Computed values

Formula; Case; Method; Remark; Change in transition-state energy from the clean surface, with both energies relative to the gas [eV]
the reaction Rh(EtCp)(chd)* → Rh(chd)* + (EtCp)* on Rh(211) precovered with 11.2 H per nm²; 1.78 nm² cell, chd: 1,3-cyclohexadiene; r2SCAN+rVV10//rev-vdW-DF2; "the same calculation in rev-vdW-DF2 missed its lab check on clean surfaces' barriers; the saddle has no imaginary mode on a rigid slab; an earlier saddle may be higher; the slab's lower magnetic state isn't used; it binds differently on the clean surface; the clean surface's value is doubtful"; 0.67
reaction MoCp(CO)2(NO)* + O* → Mo(CO)2(NO)* + cyclo[CH(O)CHCHCHCH]* on Mo(110) precovered with 11.4 O per nm²; periodic surface cell of 1.75 square nanometres; rev-vdW-DF2; "this method missed its lab check on clean surfaces' barriers; the layer has a lower arrangement that the search missed; the layer rearranges into a higher form than its reference, and a lower one may exist; the path's real top is probably higher; the clean surface's value is doubtful; only an estimate, as no saddle converged; the clean surface's cell may differ in width"; 3.22
the reaction CH3OH* → CH2OH* + H* on Ru(10-15) precovered with 1.8 (Cp) per nm²; 1.69 nm² cell; r2SCAN+rVV10//rev-vdW-DF2; "the same calculation in rev-vdW-DF2 missed its lab check on clean surfaces' barriers; the barrier may be too high, as the path starts above the reactants' lowest state; the clean surface's cell may differ in width"; 0.48
CH₃CH(CH₃)OH(ads) → CH₃CH(CH₂)OH(ads) + H(ads) on acetylacetonate-covered Ir(111) (3.1 ligands/nm²); 1.61 nm² cell, acac: acetylacetonate; optB88-vdW//rev-vdW-DF2; "the same calculation in rev-vdW-DF2 missed its lab check on clean surfaces' barriers; the layer has a lower arrangement that the search missed; the layer rearranges into a higher form than its reference, and a lower one may exist; the search may have missed a lower arrangement of the layer; it binds differently on the clean surface; the clean surface's cell may differ in width"; 1.05
surface reaction Si₂H₆(ads) → 2 SiH₃(ads) on Ni/Si-terminated NiSi(111) with 1.7 CH₂CHCH₂ per nm² coadsorbed; periodic surface cell of 1.16 square nanometres; optB88-vdW//rev-vdW-DF2; "the same calculation in rev-vdW-DF2 missed its lab check on clean surfaces' barriers; the saddle has no imaginary mode on a rigid slab; the surface itself rearranges; an earlier saddle may be higher; it binds differently on the clean surface"; -0.63